Calculated properties

Formula & Space group & System & Method & Remark & A(¹¹B) principal value (smallest in magnitude) [MHz] & Principal ¹¹B hyperfine coupling constant with the second-largest absolute value [MHz] & Boron-11 HFC principal value (largest in magnitude) [MHz] & Core polarisation term of the ¹¹B isotropic HFCC [MHz] \\
\hline
BN & F-43m & ($\mathrm{C_{B}}$ + $\mathrm{Si_{B}}$) complex, charge +1, spin 1/2, about Cs symmetry, nucleus: B with 4 N at 1.55 to 1.60 Å, 2.57 Å from the atom with the most spin, mean of 2 alike & HSE & this charge is never the stable one; in a test radical the isotropic part was over 25% off the all-electron value & 3.21 & 3.93 & 7.22 & -0.80 \\